Simulation summary

Task: estimate the DFT (PBEsol) result for Al3 Ru1 Sc3 Sn2 [P6̄2m].
Answer: calculated band gap 0.00 eV

Task: estimate the DD-RSH-CAM result for ScAlCO [P63mc] (+1.6% uniaxial strain along [1-100]).
Answer: calculated band gap 2.40 eV

Task: estimate the B3PW91 result for rock-salt BaTe [Fm3̄m].
Answer: calculated band gap 2.42 eV

Q: What does HSE06 hybrid DFT give for MoAs2 [C2/m] (on the lattice of TaAs2)?
A: The calculated band gap is 0.00 eV.
In the lab, unstrained MoAs2 (C2/m) shows a band gap of 0 eV (a metal, no gap).